| Crystal | Space group | Case | Theory | Result |
|---|---|---|---|---|
| Ti5Al2C3 | R-3m | Al 2p core level, reference: aluminium, in space group 225 | r2SCAN | binding energy relative to the Fermi level 71.80 eV; XPS binding energy shift -0.90 eV; initial-state shift -1.01 eV; final-state screening contribution to the chemical shift 0.12 eV |
| monoclinic ordered Zr0.5Ti0.5S2 | P2/m | - | r2SCAN+rVV10 | formation energy from the elements -1.63 eV per atom |